Simulation summary

Calculations on SnGe (Imm2) (+2% uniaxial strain along [010], other dimensions held) with r²SCAN yield a DOS near EF (about ±0.2 eV) of 0.063 states/eV per atom, a strain energy per atom of 3.291 meV per atom and a tension-positive uniaxial stress of 1.935 GPa. Calculations on D022 TiAl3 (-2.4% axial strain along [110] at fixed cross-section) with GGA-PBE yield a DOS near EF (about ±0.2 eV) of 0.419 states/eV per atom, an average vF of 4.755 10⁵ m/s, a strain energy per atom of 8.377 meV per atom and a tension-positive uniaxial stress of -7.103 GPa. Calculations on a 2D slab of ordered YCI0.5Br0.5 with GGA-PBE yield a DOS near EF (about ±0.2 eV) of 0.309 states/eV per atom. With GGA-PBEsol, we obtain for SrFeCO2 (P4/mmm) a DOS near EF (about ±0.2 eV) of 0.349 states/eV per atom, a spin polarisation in the vicinity of the Fermi level of -3.95 % and a maximum atom-resolved spin moment of 2.069 μ_B. With optB88-vdW, we obtain for TaW (P4/nmm) a DOS near EF (about ±0.2 eV) of 0.606 states/eV per atom and an average vF of 7.139 10⁵ m/s. Calculations on CsTlBr3 (Pm-3m) (-3% uniaxial strain parallel to [110]) with GGA-PBE yield a DOS near EF (about ±0.2 eV) of 0.239 states/eV per atom, a strain energy per atom of 1.948 meV per atom and a tension-positive uniaxial stress of -0.510 GPa. With PW91, we obtain for CaZn5 (P6/mmm) a DOS near EF (about ±0.2 eV) of 0.335 states/eV per atom. Calculations on AlBNP (P3m1) with TPSS yield a DOS near EF (about ±0.2 eV) of 0.203 states/eV per atom. Calculations on ordered Rb0.5K0.5Re2As2 (C2/m) with DFT-LDA yield a DOS near EF (about ±0.2 eV) of 0.508 states/eV per atom. With GGA-PBE, we obtain for SrFeOS (Pmmm) a DOS near EF (about ±0.2 eV) of 0.491 states/eV per atom, an average vF of 3.159 10⁵ m/s, a spin polarisation in the vicinity of the Fermi level of -71.05 % and a maximum atom-resolved spin moment of 2.926 μ_B. With r²SCAN, we obtain for Ba2PbSnO6 (P4/mmm) (+1% (001) biaxial strain, out-of-plane dimension fixed) (remark: doubtful) a DOS near EF (about ±0.2 eV) of 0.036 states/eV per atom. With AM05, we obtain for Ti2PdZn (P4/mmm) a DOS near EF (about ±0.2 eV) of 1.034 states/eV per atom and an average vF of 2.639 10⁵ m/s.